crystal & space group & system & functional & remark & ideal strength under uniaxial strain (first maximum of the true stress) [GPa] & ε_eng at peak tensile stress [%] \\
\hline
cubic CoAl & Pm-3m, #221 & one-dimensional strain normal to (110), laterally clamped & RPBE & not checked against measurements; in r2SCAN an instability sets in before the peak & 32.1 & 24 \\